* thermal ALD of W on W(110) from WCl6, then O2, doses: 10 Pa for 2 s then 100 Pa for 10 s, with 5 s purges: a mean-field microkinetic model on r2SCAN+rVV10//rev-vdW-DF2 (worse than guessing on published processes) (remark: this model missed its lab check; saturation is unsure, as dense layers rebuild the surface; no growth of W, with solid WO3 favoured; that may be false, as this functional puts deposition too far uphill) net W growth per cycle (100 °C) 0.00 atoms/nm²